Simulation summary

Calculations on neutral interstitial O in wurtzite cuprous hydride (supercell of 48 atoms) with DFT-PBEsol yield a largest host-atom relaxation distance of 0.833 angstrom.

With DFT-PBEsol, we obtain for S substituting for Cl in Cs4ZnCl6 (Im-3m) (1 in 18) a M_tot per cell of 1.002 Bohr magnetons and a maximum local spin moment of 0.467 Bohr magnetons.